Simulation summary

[the study of doping limits (r2SCAN+rVV10, against HSE06's band edges)] InSb-I: p-type Fermi-level pinning energy above the valence-band maximum = -0.76 eV, depth of the n-type pinning level below the bottom of the conduction band = -0.76 eV
[the study of doping limits (r2SCAN+rVV10, against HSE06's band edges)] Ga3AsS3 (space group Cm): p-type Fermi-level pinning energy above the valence-band maximum = 0.90 eV, depth of the n-type pinning level below the bottom of the conduction band = 0.34 eV, lower of the n-type and p-type doping limits = 0.34 eV
[the study of doping limits (r2SCAN, against HSE06's band edges)] B4As3P (space group Pmn21): p-type Fermi-level pinning energy above the valence-band maximum = -1.22 eV, depth of the n-type pinning level below the bottom of the conduction band = -0.13 eV
[the study of doping limits (r2SCAN+rVV10, against HSE06's band edges)] Hg3ZnTe4 (mercury zinc telluride) (space group #121): p-type Fermi-level pinning energy above the valence-band maximum = -0.44 eV, depth of the n-type pinning level below the bottom of the conduction band = -0.31 eV